crystal	method	remark	result
YTe–4H-SiC(000-1) interface	r2SCAN with HSE06 band edges	this method failed its lab check	n-type Schottky barrier 2.48 eV; p-type Schottky barrier 0.66 eV
Si/SiSn (12.5% Sn) interface (substrate: Si₀.₇₅Ge₀.₂₅(001))	HSE06 + spin-orbit coupling	-	conduction band offset (Si₀.₈₇₅Sn₀.₁₂₅ relative to Si) 0.124 eV; valence band offset (Si relative to Si₀.₈₇₅Sn₀.₁₂₅) -0.365 eV; calculated band gap Eg of Si 0.961 eV; calculated band gap Eg of Si₀.₈₇₅Sn₀.₁₂₅ 0.721 eV
film of orthorhombic NiSi(011) on cubic InSb(100)	r2SCAN+rVV10	-	closest atomic contact across the interface 2.55 Å
HfO₂ covered by Nb₃Zn	r2SCAN with HSE06 band edges	a learned potential made the glass; doubtful	p-type Schottky barrier 4.091 eV
film of face-centered cubic Pt(111) on orthorhombic Pt₃Ge₂(001)	r2SCAN+rVV10	-	interface separation energy 2.92 J m⁻²; closest atomic contact across the interface 2.35 Å; ΔΦ (Pt relative to Pt₃Ge₂) 0.95 eV
film of tetragonal Co₂B(110) on tetragonal MnPd(110)	r2SCAN+rVV10	-	interface separation energy 3.63 J m⁻²; closest atomic contact across the interface 2.48 Å; ΔΦ (Co₂B relative to MnPd) 0.81 eV
ML ZrNCl/Tl(10-10) interface	r2SCAN+rVV10	-	unrelaxed work of separation W_sep 0.324 J m⁻²; interlayer distance 3.055 Å; contact work function 3.688 eV; vacuum level shift on adding the 2D layer 1.017 eV
Pb3Zn on amorphous HfO2	r2SCAN	a learned potential made the glass	work function of the metal surface exposed by separating the interface 3.827 eV; unrelaxed work of separation 0.269 J m⁻²
film of tetragonal TmOI(001) on tetragonal BaHfN₂(001)	r2SCAN+rVV10	-	interface separation energy 0.29 J m⁻²; closest atomic contact across the interface 3.67 Å; dipole potential step across the interface 0.45 eV
I4/mmm In(101) on Cm InGa3N4(010) [wurtzite (11-20)]	r2SCAN+rVV10	this method failed a lab check: work of separation	interface separation energy 1.31 J m⁻²
Pnma SrHfO3(010) on Fm-3m Rh(100)	r2SCAN+rVV10	this method missed its lab check	film ε∞,zz (z along the surface normal) 4.09
monoclinic BiO₂(100)/4H SiC(11-20) heterostructure	r2SCAN+rVV10 with HSE06 band edges	-	valence band offset (BiO₂ relative to SiC) -1.01 eV; conduction band offset (BiO₂ relative to SiC) -1.84 eV
Y₀.₈Ga₀.₂O₁.₅ in contact with 4H-SiC	r2SCAN	a learned potential made the glass	insulator mass density ρ 5.003 g/cm3; electronic contribution to the insulator's dielectric constant 3.707
VPt₂–ZnO(0001) interface	r2SCAN with HSE06 band edges	this method failed its lab check	n-type Schottky barrier -0.08 eV; p-type Schottky barrier 2.58 eV
cubic spinel ZnAl₂S₄(110)/orthorhombic HfGeTe₄(010) heterostructure	r2SCAN+rVV10 with HSE06 band edges	-	valence band offset (ZnAl₂S₄ relative to HfGeTe₄) -2.52 eV; conduction band offset (ZnAl₂S₄ relative to HfGeTe₄) 0.24 eV
tetragonal Sr₂Nb₅O₉(001)/monoclinic Ga₂O₃(100) stack	r2SCAN+rVV10 with HSE06 band edges	this method failed a lab check: a barrier's change between two metals on one substrate	n-type Schottky barrier 0.16 eV; p-type Schottky barrier 4.00 eV